r2SCAN+rVV10 gives the reaction SiH4(g) → SiH3* + H* (dissociative adsorption) at two neighbouring atoms of a step's edge (bare Si and bare Si) on 4H-SiC(000-1) with single-bilayer steps and hydrogen passivation everywhere but the reaction site (2.62 nm² simulation cell) (remark: a structure isn't fully relaxed; its electronic state is in doubt) a zero-point correction to E_a from the adsorbed state of -0.02 eV, a zero-point energy correction to the transition-state energy relative to the separated reactants of 0.01 eV, a zero-point vibrational energy (ZPVE) correction to the adsorption energy of the reactant before it reacts of 0.04 eV and a difference in zero-point energy between the product and the separated reactants (product minus reactants) of 0.10 eV. PBE0-D3(BJ)//ωB97X-D3(BJ) predicts that the gas-phase dissociative electron attachment e⁻ + TiCpF → TiCp + F⁻ (remark: not checked against measurements; a ground state's spin is unsure) has a thermochemical threshold at 0 K of 3.38 eV. r2SCAN gives an O atom (bonded to 1 Ga and 3 Zn; 3.02 Å from the defect) at interstitial H (charge -1; as H on metal; nearest metals Zn at 1.6 Å, Zn at 1.6 Å, In at 2.7 Å, Zn at 3.1 Å and Zn at 3.2 Å) in amorphous mixed oxide of indium, gallium and zinc in the atomic proportions 1:3:6 (remark: not checked against measurements; a learned potential made the glass; usually not the lowest form at this charge; includes a lasting rearrangement of the glass; without the cell's charged background, about 0.2 eV higher per unit of positive charge; with the core hole its sign may differ) an initial-state contribution to the O 1s binding energy shift from the average over O atoms in the defect-free film of -0.19 eV and an initial-state O 1s core-level binding energy shift relative to the same atom in the defect-free structure of -0.03 eV. rev-vdW-DF2 gives an ordered monolayer of the thiol C8H18S (R-SH → RS* + ½ H2, R = octyl) on bare Rh(111) (4.02 molecules per nm², 1 per cell) (remark: this kind of calculation missed its lab check; such tilts were far too large) an off-normal tilt of the molecular chains of 47 °. HISS gives a Si dangling bond (backed by three C) near the interface of SiO2 on 4H-SiC(11-20) (0.8 Å into the 4H-SiC from interface 2, total charge 0, reaction: Si-H → bare Si + H in a nearby bond) (remark: one path at one site in one model; the bonds that change differ from those named; an end point may not be fully relaxed; the path dips below its end; the same calculation in HSE06 missed its lab check) a reaction energy ΔE_r (E_FS − E_IS) of 3.09 eV. r2SCAN+rVV10 gives B1-phase GaN with Zn occupying 12.5% and Ti occupying 12.5% of cation sites (stress-free, Ga36Zn6Ti6N48 SQS supercell, one configuration) an effective number of nearest neighbors of N of 5.9 and a mean bond length at N sites of 2.109 Å. HSE06 predicts that a Si dangling bond (backed by two Si and one O) with P in place of the Si near the interface of HfO2/SiO2 on Si(001) (0.6 Å deep in Si, interface 1, top SiO2/Si(001) interface) (remark: one site in one model) has a net spin moment, q = +1 of 1 μB, a d_min of the P atom (bond to O, q = +1) of 1.594 Å, an atomic charge of P in the intrinsic atomic orbital basis, charge state +1 of 0.61 e and a Hirshfeld spin moment of the P atom carrying the most spin, charge state +1 of 0.45 μB. HSE06 (partly with r2SCAN force constants) + T-matrix and Boltzmann transport gives a Ba(Ga) center in hexagonal GaN (charge state -1, free-carrier scattering neglected, defect concentration 1 × 10²⁰ cm⁻³) (remark: the same calculation in r2SCAN missed its lab check on dopants that give free carriers; the defect's scattering is probably a little low; from a small supercell, whose images affect the defect strongly) a ⟨τ_ph-def⁻¹⟩ at 1 THz of 0.48 ns⁻¹, a ⟨τ_ph-def⁻¹⟩ at 1.5 THz of 4.6 ns⁻¹, a ⟨τ_ph-def⁻¹⟩ at 2 THz of 77 ns⁻¹, a ⟨τ_ph-def⁻¹⟩ at 3 THz of 90 ns⁻¹, a ⟨τ_ph-def⁻¹⟩ at 4 THz of 71 ns⁻¹ and a ⟨τ_ph-def⁻¹⟩ at 6 THz of 63 ns⁻¹.